First-principles data

According to DFT (r2SCAN), AmSrLiTeO6 [Pc] has an average volume per atom of 12 Å³/atom.

At the DFT (r2SCAN) level, Li3Mg2PuO6 [C2/m] shows an average volume per atom of 10 Å³/atom.